DFT results

Task: estimate the rev-vdW-DF2 result for one Ga atom in Al(111) (substitutional site, top surface layer).
Answer: Ga height above the topmost atoms of the clean surface 0.13 Å, Δr(Ga) relative to the lattice site 0.13 Å, Ga–Al nearest-neighbour distance 2.86 Å, partial charge on Ga from Bader analysis -0.45 e and Δr_max (host atoms) 0.02 Å

Task: estimate the GGA-PBEsol result for the point defect P_Ti in C54 TiSi2 (remark: not checked against measurements).
Answer: trace of the relaxation volume tensor 4.0 Å3, dE_f/dε for biaxial strain in the (001) plane, tension positive -52 meV/% and strain derivative of the defect formation energy under uniaxial tension along [100] 36 meV/%

Task: estimate the r2SCAN on r2SCAN+rVV10 geometries result for an O atom (in HMoO3; bonded to Mo, and to Ga of the surface) of the adsorbed product of the step O-MoO2Cl* + H2O → O-MoO2(OH)* + HCl (earlier: MoO2Cl2 binds at O-H and loses Cl as HCl) on amorphous InGaZnO4 bearing 6.9 OH groups per square nanometer (adsorption density 0.86 nm⁻²) (remark: one small patch, and a learned potential made the glass; the surface is metastable, as it has a lower form; the product may have lower forms).
Answer: ground-state Bader charge of O -0.97 e, O Bader charge (core-hole state, incl. hole charge) -0.62 e and Bader electrons gained by the adsorbate upon core-hole creation (overestimates the charge transfer) 0.32

Q: What does PBEsol on rescaled r2SCAN geometries (VASP) give for Si substituting for Ga at the (111) coherent twin boundary in GaAs (space group F-43m, No. 216) (rotational twin, charge state +1) (remark: not checked against measurements; uncertain by about 0.005 eV from the potential step across the fault)?
A: The dopant segregation energy at the site closest to the fault plane, taken from the side of the polar fault with the lower dopant energy, negative values meaning segregation is favored is 0.001 eV and the dopant segregation energy at the most favorable site near the fault, taken from the side of the polar fault with the lower dopant energy, negative values meaning segregation is favored is -0.019 eV.

Task: estimate the optB88-vdW//rev-vdW-DF2 result for AlH3 on the Al-terminated (001) surface of θ-phase CuAl2 (remark: the same calculation in rev-vdW-DF2 missed its lab check).
Answer: surface binding energy of the adsorbate, Eb (negative if bound) -1.92 eV and E_f relative to Al(s) and H2(g) -0.71 eV

Q: What does r²SCAN give for a metal with a share of the trapped electrons at interstitial H (charge -1; with two electrons trapped on metals) in amorphous In-Ga-Zn oxide (In:Ga:Zn = 3:2:1) (remark: such values missed their lab check, which had only other elements; a learned potential made the glass; some sites may ionize in a larger cell; most sites include a lasting rearrangement of the glass; most sites are probably less stable than at charge +1)?
A: The mean magnitude of the ¹¹⁵In quadrupolar coupling constant C_Q over 15 sites where that atom is In is 251 MHz, the smallest ¹¹⁵In NMR quadrupolar coupling magnitude C_Q among 15 sites where the atom in question is indium is 165 MHz, the upper end of the range of ¹¹⁵In C_Q magnitudes at 15 indium sites is 379 MHz, the site-to-site variation in the absolute ¹¹⁵In quadrupole coupling constant C_Q (1σ, 15 indium sites) is 60 MHz, the ¹¹⁵In C_Q magnitude (mean of the 8 sites with 4 O neighbors) is 270 MHz and the ¹¹⁵In C_Q magnitude (mean of the 4 sites with 5 O neighbors) is 225 MHz.

Task: estimate the r2SCAN+rVV10 on r2SCAN geometries result for interstitial Fe in amorphous SiO2 (+3 charge state, Fermi level at the middle of the gap, averaged over supercells using the most stable site in each) (remark: not checked against measurements; a learned potential made the glass).
Answer: solution energy relative to bulk Fe 7.41 eV and dissolution energy with respect to a free Fe atom 2.53 eV

Task: estimate the r2SCAN+rVV10 result for an unsupported 6-cation-layer slab model of the rutile (P42/mnm) GeO2 (101) surface (clean slab) (remark: the same calculation in HSE06 missed its lab check; the k-mesh can miss a band edge).
Answer: mean bulk-based ionization potential (IP) of the top and bottom surfaces 7.75 eV

Q: What does rev-vdW-DF2 give for the reaction Ni(Me-amd)* + H* → Ni* + HMe-amd* on Ni-terminated δ-Ni2Si(100) (axes b < a < c) (HMe-amd: N,N'-dimethylacetamidine, Me-amd: N,N'-dimethylacetamidinate) (remark: this method missed its lab check; the saddle is only one stage's, and another may be higher; DFT didn't follow the whole path)?
A: The barrier height from the separately adsorbed reactants is 0.77 eV.

Task: estimate the harmonic transition-state theory on rev-vdW-DF2 result for the reaction Ru(CO)2* → Ru(CO)* + CO* on Ru(0001) precovered with 7.9 CO per nm² (1.02 nm² cell) (remark: this method missed its lab check on clean surfaces' barriers; an adsorbed state may be short-lived; the barrier may be too high, as the path starts above the reactants' lowest state).
Answer: log10 of the rate constant of the forward reaction in s⁻¹ at 200 °C 3.8, log10 of the rate constant of the forward reaction in s⁻¹ at 300 °C 5.3, log10 of the rate constant of the forward reaction in s⁻¹ at 400 °C 6.4 and log₁₀(k_−1/s⁻¹), reverse step, per site with θ = 1 for each reacting adsorbate, T = 300 °C 6.2

Task: estimate the RPBE + harmonic transition-state theory on rescaled r2SCAN geometries and vibrations result for boron hopping between interstitial positions in Al3Ti (space group I4/mmm, No. 139) (fastest diffusion direction, in the (001) plane, p(B2H6) = p(H2) = 1 bar, assuming a dilute solution and no compound formation) (remark: not checked against measurements).
Answer: log10 P (permeability in atoms/m/s, T = 100 °C) -1.6

Task: estimate the optB88-vdW//rev-vdW-DF2 result for the surface reaction SiCl2N(C(CH3)(NCH(CH3)2))(CH(CH3)2)(ads) → SiClN(C(CH3)(NCH(CH3)2))(CH(CH3)2)(ads) + Cl(ads) on NiSi(111) with Ni/Si termination (remark: not checked against measurements; the surface itself rearranges).
Answer: ΔrE for separately adsorbed species -0.61 eV